Computed values

We ran PBE0-D3(BJ)//ωB97X-D3(BJ) on the gas-phase dissociative ionization e⁻ + IrMe(CO)2 → Ir(CO)2 + CH3⁺ + 2 e⁻ (remark: not checked against measurements) and found that its 0 K thermochemical threshold energy is 12.38 eV. When the gas-phase dissociative electron attachment e⁻ + B(SiMe3)Cl2 → BCl2⁻ + SiMe3 is calculated with ωB97M-V//ωB97X-D3(BJ) (remark: not checked against measurements), the 0 K thermochemical threshold energy is 2.52 eV. We ran r2SCAN-D4//ωB97X-D3(BJ) on the gas-phase ion-pair formation e⁻ + ZnCpMe → ZnCp⁺ + CH3⁻ + e⁻ (remark: not checked against measurements) and found that its 0 K thermochemical threshold energy is 10.72 eV. We ran PBE0-D3(BJ)//ωB97X-D3(BJ) on the gas-phase dissociative electron attachment e⁻ + HfCpMe2 → HfMe2 + Cp⁻ (remark: not checked against measurements; the spin-orbit correction may lower a closed shell slightly too much) and found that its 0 K thermochemical threshold energy is 2.70 eV. We ran r2SCAN-D4//ωB97X-D3(BJ) on the reaction XeF4(g) + e⁻ → XeF3(g) + F⁻(g) (remark: not checked against measurements) and found that its 0 K thermochemical threshold energy is -0.88 eV. We ran B2GP-PLYP-D3(BJ)//ωB97X-D3(BJ) on the reaction SiHBrI2(g) + e⁻ → SiHI2(g) + Br⁻(g) (remark: not checked against measurements) and found that its 0 K thermochemical threshold energy is 0.46 eV. When the gas-phase ion-pair formation e⁻ + Zr(tBu)Cl3 → Zr(tBu)Cl2⁺ + Cl⁻ + e⁻ is calculated with ωB97M-V//ωB97X-D3(BJ) (remark: not checked against measurements), the 0 K thermochemical threshold energy is 8.02 eV. We ran PBE0-D3(BJ)//ωB97X-D3(BJ) on the gas-phase dissociative electron attachment e⁻ + ZnEtBr → ZnBr + C2H5⁻ (remark: not checked against measurements) and found that its 0 K thermochemical threshold energy is 3.15 eV. When the gas-phase dissociative ionization e⁻ + AlH(nBu) → AlH + nBu⁺ (rearranged) + 2 e⁻ is calculated with r2SCAN-D4//ωB97X-D3(BJ) (remark: not checked against measurements), the 0 K thermochemical threshold energy is 9.01 eV. When the electron-induced heterolytic cleavage PtCl2(CO)2 → PtCl(CO)2⁺ + Cl⁻ in the gas phase is calculated with B2GP-PLYP-D3(BJ)//ωB97X-D3(BJ) (remark: not checked against measurements), the 0 K thermochemical threshold energy is 8.28 eV. We ran ωB97M-V//ωB97X-D3(BJ) on the gas-phase dissociative electron attachment e⁻ + AlMe2(OEt) → AlMe2⁻ + OEt (remark: not checked against measurements; a structure keeps a stray imaginary mode) and found that its 0 K thermochemical threshold energy is 4.09 eV. When the gas-phase ion-pair formation e⁻ + InMe(vinyl) → In(vinyl)⁺ + CH3⁻ + e⁻ is calculated with CCSD(T)//ωB97X-D3(BJ) (remark: not checked against measurements), the 0 K thermochemical threshold energy is 8.52 eV. We ran CCSD(T)//ωB97X-D3(BJ) on the electron-induced heterolytic dissociation BH(AsH3) → BH⁻ + AsH3⁺ in the gas phase (remark: not checked against measurements; a ground state's spin is unsure; a species has a lower, rearranged form; the neutral has a lower form) and found that its 0 K thermochemical threshold energy is 9.77 eV. We ran B2GP-PLYP-D3(BJ)//ωB97X-D3(BJ) on the gas-phase dissociative ionization e⁻ + HfCpMe3 → HfCpMe2 + CH3⁺ + 2 e⁻ (remark: not checked against measurements) and found that its 0 K thermochemical threshold energy is 13.14 eV. When the gas-phase dissociative electron attachment e⁻ + 2-C5F8 → CF3CCCF2 + CF3⁻ (parent molecule: octafluoro-2-pentyne) is calculated with PBE0-D3(BJ)//ωB97X-D3(BJ) (remark: not checked against measurements), the 0 K thermochemical threshold energy is 1.74 eV. When the gas-phase dissociative ionization e⁻ + MoOCl(NEtMe) → MoO(NEtMe)⁺ + Cl + 2 e⁻ is calculated with r2SCAN-D4//ωB97X-D3(BJ) (remark: not checked against measurements; a ground state's spin is unsure), the 0 K thermochemical threshold energy is 11.66 eV.